Simulation summary

Task: estimate the PBEsol on HSE06 geometries result for C on N's site in wurtzite AlN (P63mc) (charge +1, spin 1, about C1 symmetry, nucleus: Al with 3 N at 1.85 Å and 1 C at 2.15 Å, 2.15 Å from the atom with the most spin) (remark: the isotropic part lacks core polarization).
Answer: isotropic hyperfine parameter a for ²⁷Al -3.27 MHz and ²⁷Al anisotropic hyperfine constant b (A∥ = a + 2b) 6.54 MHz

Task: estimate the DFT-r2SCAN result for a Ga atom (bonded to 4 O; 3.79 Å from the defect) at an O vacancy (charge 0; the missing O was bonded to 1 In and 2 Zn; nearest metals Zn at 1.9 Å, In at 1.9 Å, Zn at 2.3 Å, Ga at 2.8 Å and Ga at 3.0 Å) in glassy InGaZnO4 (remark: not checked against measurements; a learned potential made the glass; with the core hole its sign may differ).
Answer: initial-state ΔBE(Ga 1s) vs. the Ga mean in the defect-free film 0.42 eV and change in the atom's initial-state Ga 1s binding energy on introducing the defect 0.04 eV

Q: What does r2SCAN + Landauer transport give for interstitial H at the Σ11 (113)[1-10] symmetric tilt grain boundary in fluorite CoSi2 (2.13 at/nm² of solute) (remark: this method missed its lab check on pure metals' clean boundaries)?
A: The solute-induced increase in specific grain boundary resistance is 0.47 fΩ m², the RA is 2.43 fΩ m², the mean electron reflectance is 66.1 % and the Landauer–Büttiker conductance per unit area is 0.2717 ×10¹⁵ S/m².

Task: estimate the r2SCAN+rVV10 result for polar orthorhombic (Pca21) ZrO2 with Ge on 6.25% of the cation sites, with the dopants filling adjacent cation planes in turn, normal to the polar phase's b axis (stress-free, Zr30Ge2O64 cell, single domain, axis 1 the long one and 3 along the polarization as counted from fluorite) (remark: not checked against measurements).
Answer: stiffness tensor element c44 74 GPa, stiffness tensor element c55 58 GPa and stiffness tensor element c66 102 GPa

Q: What does ωB97M-V//PBE0-D3(BJ) give for the gas-phase reaction HfI4 + H2S → HfI3(SH) + HI (remark: not checked against measurements)?
A: The reaction enthalpy at 298 K is 48.4 kJ mol⁻¹, the Δ_rG (298 K, 1 bar) is 41 kJ mol⁻¹, the Δ_rG (500 K, 1 bar) is 35 kJ mol⁻¹ and the Δ_rG (700 K, 1 bar) is 29 kJ mol⁻¹.

Q: What does r2SCAN+rVV10 give for a cluster of 4 Ag atoms on a single layer of 1T-HfS2 (without surface reaction) (remark: this method missed its lab check)?
A: The energy of the heaped or upright form less the flat-lying form is -0.54 eV.

Q: What does r2SCAN+rVV10//rev-vdW-DF2 give for adsorbed MoI4 on the Mo–Si-terminated t-MoSi2(110) surface (t = tetragonal) (remark: the same calculation in rev-vdW-DF2 missed its lab check on binding energies)?
A: The harmonic-oscillator adsorption free energy at 10 Pa, 200 °C is -4.58 eV, the harmonic-oscillator adsorption free energy at 10 Pa, 300 °C is -4.28 eV and the harmonic-oscillator adsorption free energy at 10 Pa, 400 °C is -3.97 eV.

Task: estimate the LAK on r2SCAN geometries result for an O atom (bonded to 2 Ga and 1 Zn at 1.87 to 2.03 Å) in amorphous GaZnO_x (Ga/Zn = 1/2) (undefected host, quenched structure no. 1) (remark: such values missed their lab check; a learned potential made the glass).
Answer: ¹⁷O quadrupolar coupling constant C_Q -4.05 MHz

Task: estimate the DD-PBE0 on HSE06 geometries result for the Mg-vacancy pair (Mg_Si–v_N) in beta-silicon nitride (charge -2, spin 1/2, on the N site with 3 Si at a mean 1.73 Å, about Cs symmetry, nucleus: Si with 3 N at 1.78 Å, with the most spin).
Answer: site spin magnetisation (Voronoi-cell integration) 0.297 electrons

Task: estimate the binary-encounter-Bethe (BEB) theory on Hartree-Fock orbitals with an ωB97M-V threshold result for gaseous SnHEt (name: ethylhydridotin) (remark: not checked against measurements).
Answer: electron-impact TICS at 70 eV 10.7 Å², electron-impact TICS at 100 eV 9.95 Å², electron-impact TICS at 200 eV 7.43 Å², electron-impact TICS at 500 eV 4.16 Å² and electron-impact TICS at 1000 eV 2.48 Å²

Q: What does DFT-r2SCAN give for wurtzite AlN with Li on 8.33% of the cation sites and P on 8.33% of the cation sites (stress-free, one quasi-random Al40Li4P4N48 cell)?
A: The ε_11^S (static, ⊥ c) is 8.79 and the static dielectric constant along c at fixed strain is 11.35.

Task: estimate the DD-r2SCAN result for Mn incorporated on the Y sublattice in cubic yttrium oxide (ground-state configuration in each charge state) (remark: the supercell may bias an open shell's anisotropy; not checked against measurements).
Answer: biaxial strain coefficient of the defect formation energy ((001) plane, tensile positive), lowest value over all orientations, charge state 0 57 meV/%, maximum dE_f/dε over defect orientations for biaxial tensile strain in the (001) plane, charge state 0 149 meV/%, strain sensitivity of the defect formation energy under [110] uniaxial tensile stress, signed minimum over orientations (q = 0) 10 meV/% and strain derivative of the defect formation energy for uniaxial stress along [110] (tensile strain positive), charge state 0, maximum over defect orientations 111 meV/%

Q: What does r2SCAN ΔSCF on r2SCAN+rVV10 geometries give for a C atom (in C4H9S; bonded to 2 H and 2 C; one of 2 alike) of reacted BuSH (split into C4H9S (on Zr) and H (on O)) on hydroxylated monoclinic ZrO2(-111), with 4.5 bridging OH per nm² (coverage 0.75 per nm²) (remark: its lab check passed, but had no case like this; other products may be lower)?
A: The C 1s binding energy (referenced to the vacuum level of the adsorbate-free surface, calibrated to one measured line) is 289.15 eV.

Q: What does PW6B95-D3(BJ)//ωB97X-D3(BJ) give for the gas-phase conversion of InCl3 to In(SiH3)Cl2 via silylation by Si2H6 with release of SiH3Cl (remark: not checked against measurements)?
A: The Δ‡H at 298 K (singlet PES, referenced to separated reactants) is 93.0 kJ mol⁻¹.

Q: What does HSE06+rVV10 on r2SCAN+rVV10 geometries give for single Bi atom on suspended single-layer 1T-HfSe2 with one V_Se in the top face (remark: the same calculation in r2SCAN+rVV10 missed its lab check; may not be converged)?
A: The binding energy at the global-minimum site with respect to the free atom, positive if bound is 3.27 eV, the penetration transition-state energy vs. free atom is 0.99 eV, the energy of the most strongly bound site measured from the adatom state on the pristine sheet is -2.95 eV and the ΔE_TS for passing through the sheet (ref. adatom on pristine sheet) is 1.31 eV.

Task: estimate the rev-vdW-DF2 result for platinum-doped penta-PdS2 monolayer, platinum on the palladium site, free-standing.
Answer: ground-state charge for electron chemical potential at midgap 0.00 e

Q: What does DFT-HSE06 give for a lanthanum–oxygen divacancy (v_La–v_O) in hexagonal lanthanum oxide (charge -2, spin 1/2, on the O site with 4 La at a mean 2.39 Å, about Cs symmetry, nucleus: O with 6 La at 2.61 to 2.81 Å, 6.52 Å from the atom with the most spin, mean of 2 alike)?
A: The isotropic ¹⁷O HFCC is -7.76 MHz, the ¹⁷O anisotropic hfi parameter (A∥ − a)/2 is -1.11 MHz, the ¹⁷O quadrupolar coupling constant C_Q is 0.52 MHz, the quadrupolar asymmetry parameter η_Q is 0.28, the site spin magnetisation (Voronoi-cell integration) is 0.009 electrons and the N_s↑ − N_s↓ in the atom's PAW sphere is 0.001 electrons.

Q: What does HISS give for near-interface oxygen vacancy in a-Al2O3/a-SiO2 (in a-Al2O3 1.2 Å from interface 1, at a site bound to 3 Al, Fermi energy at the a-Al2O3 valence-band edge, against the isolated O2 molecule) (remark: one site in one model; not checked against measurements)?
A: The formation energy, charge state +1 is 2.85 eV and the formation energy, charge state 0 is 7.03 eV.

Task: estimate the LAK on r2SCAN geometries result for an H atom (neighbours Ga at 1.59 Å (which has 4 O), Ga at 2.12 Å (4 O), Ga at 2.14 Å (5 O); nearest O at 2.49 and 2.56 Å) at an O vacancy holding one H (charge 0; as H on metal; the missing O was bonded to 3 Ga; nearest metals Ga at 1.7 Å, Ga at 1.9 Å, Ga at 2.1 Å, Ga at 2.8 Å and Ga at 3.1 Å) in amorphous Ga2O3 (remark: a learned potential made the glass; this form is never the stable one in HSE06).
Answer: N_s↑ − N_s↓ in the atom's PAW sphere 0.012 electrons

Task: estimate the DFT-PBEsol result for a 2-atom W cluster on Ti(0001) (lowest flat-lying form) (remark: includes a change of the slab's own moment; the program warned about an electronic state; the slab's magnetism may be an artefact).
Answer: closest W···W contact within the cluster 2.39 Å, minimum distance to surface Ti atoms 2.51 Å, μ_spin(cluster), Hirshfeld 0.0 μ_B and metal–support adhesion energy of the whole cluster, with the free cluster held in its adsorbed shape (positive if bound) 10.30 eV

Q: What does rev-vdW-DF2 give for Mn substituting for W adjacent to V_S in free-standing monolayer 2H-WS2?
A: The ground-state charge for electron chemical potential at midgap is 0.00 e.

Task: estimate the RPBE//rev-vdW-DF2 result for the reaction TiH(N(CH3)2)2Cl* → Ti(N(CH3)2)2Cl* + H* on Al-terminated Al3Ti(110) (remark: this method puts whole depositions too far uphill).
Answer: Δ_rE for separately adsorbed species 0.21 eV

Q: What does ωB97X-D3(BJ) give for gaseous IrOF4 (name: tetrafluorooxoiridium)?
A: The max. bond angle F-Ir-O is 115 deg.

Q: What does harmonic transition-state theory on r2SCAN+rVV10//rev-vdW-DF2 give for the splitting of Si2Cl6* into 2 SiCl3* on the PtSi(011) slab terminated by Si atoms (axes ordered b < a < c) (remark: the same calculation in rev-vdW-DF2 missed its lab check on barriers; DFT didn't follow the whole path)?
A: The lg(k_fwd/s⁻¹) at 200 °C is 8.0, the lg(k_fwd/s⁻¹) at 300 °C is 8.7, the lg(k_fwd/s⁻¹) at 400 °C is 9.3, the lg(k_rev/s⁻¹) at 300 °C, site-normalised, unit coverages is -8.8 and the log10 of the probability of reaction per surface impingement from the gas at 300 °C is -3.6.

Q: What does DFT-r2SCAN give for wurtzite-structure GaN with 33.3% of its cation sites occupied by Y ((0001) layer biaxially strained by +1%, one Ga32Y16N48 quasirandom cell, no configurational averaging) (remark: not checked against measurements)?
A: The stiffened longitudinal acoustic velocity along c is 6.48 km s⁻¹.

Q: What does DFT-r2SCAN give for B-doped m-HfO2 (P21/c), 6.25 cat% B, with 1.56% compensating O vacancies (fully relaxed, single Hf30B2O63 SQS) (remark: not checked against measurements)?
A: The shortest pseudocubic lattice parameter is 5.116 Å, the middle pseudocubic lattice parameter is 5.142 Å and the longest pseudocubic lattice parameter is 5.318 Å.

Q: What does ωB97M-V//ωB97X-D3(BJ) give for the gas-phase fragmentation of precursor ion AlCl2(OSiH3)⁺ to product ion AlCl2⁺ and neutral SiH3O (remark: not checked against measurements)?
A: The reaction energy for dissociation at 0 K is 2.74 eV.

Q: What does r2SCAN-D4//ωB97X-D3(BJ) give for the gas-phase dissociative electron attachment e⁻ + GeMe3(CF3) → GeMe2(CF3)⁻ + CH3 (remark: not checked against measurements)?
A: The thermochemical threshold E_th(0 K) is 1.26 eV.

Q: What does r2SCAN+rVV10 give for the reaction Zn (adatom) + Ga (top layer) → Zn (top layer) + Ga (adatom) (an adatom's exchange into the top layer) on clean (110)-oriented GaAs surface (1.35 nm² surface cell)?
A: The change in activation barrier due to zero-point energy is -0.01 eV and the ΔZPE of reaction is -0.01 eV.

Q: What does DFT-HSE06 give for a vacancy of Si in HfSiO4 (I41/amd) (charge -1, spin 1/2, about C1 symmetry, nucleus: O with 1 O at 1.31 Å, part of the defect and with the most spin)?
A: The l = 1 component of the spin population in the atom's PAW sphere is 0.570 electrons.

Task: estimate the TASK result for H_i near the SiO2/4H-SiC interface, polar (0001) and (000-1) faces (2.0 Å into the amorphous SiO2 from interface 2, the C face, (000-1), of 4H-SiC against SiO2, bonded to 1 O at charge +1, bonded to 1 C at charge -1) (remark: one site in one model; a metastable level in HSE06; the H stays a proton, with its electrons on the stack's own atoms; its depth differs with its charge; the same calculation in HSE06 missed its lab check).
Answer: ε(0/-1) − E_VBM, 4H-SiC 0.90 eV

Q: What does PBE0-D3(BJ)//ωB97X-D3(BJ) give for SiCl3(OSiH3)(g) dissociating to SiCl3(g) and SiH3O(g) (remark: not checked against measurements)?
A: The bond dissociation energy at 0 K is 5.49 eV.